DFT results

At the PBEsol+D3(BJ) level, a (010) film of Mg₃Ga₂Al (about 7 Å thick ({001} on the underlying tetragonal axes), with Ag for the outermost Mg) shows a work function of 4.4 eV.
At the DFT (PBEsol) level, a (110)-oriented Sr₂AgZn surface (P4/mmm, #123) (5.4 Å film) shows a work function of 2.6 eV.
According to WC, a (100)-oriented LaRhGa surface (P4/nmm, #129) (10.7 Å film) has a work function of 2.9 eV.
At the HSEsol level, the (101) surface of SrLa3Zn2 (P4/mmm) (14.5 Å film) shows a work function of 3.0 eV.
According to DFT (LDA), a (110)-oriented Y₅NiAu₄ surface (P4/mmm, #123) (5.0 Å film) has a work function of 2.8 eV.
According to vdW-DF3-opt1, a (10-10)-oriented AuNiBi₂ surface (P-3m1, #164) (11.3 Å film) has a work function of 4.3 eV.
According to hybrid DFT (HSE06), a sheet of CaTlTeI (R3m) (3 layers) (remark: doubtful) has a work function of 6.3 eV.
At the optPBE-vdW level, the (11-20) surface of TaNb2VN4 (P3m1) (4.3 Å film) shows a work function of 4.1 eV.
At the rev-vdW-DF2 level, the (11-20) surface of Ba3SnN (P63/mmc) (15.1 Å film) shows a work function of 2.4 eV.
At the optB88-vdW level, a (001)-oriented RbCuTe₃ surface (C2/c, #15) (15.4 Å film) shows a work function of 4.8 eV.
At the DFT (PBEsol) level, a (100)-oriented Ba₂SrAg surface (Pnma, #62) (8.5 Å film) shows a work function of 2.3 eV.
At the DFT (r2SCAN) level, a (100)-oriented LaCu₂GaGe surface (P4/nmm, #129) (4.2 Å film) shows a work function of 3.9 eV.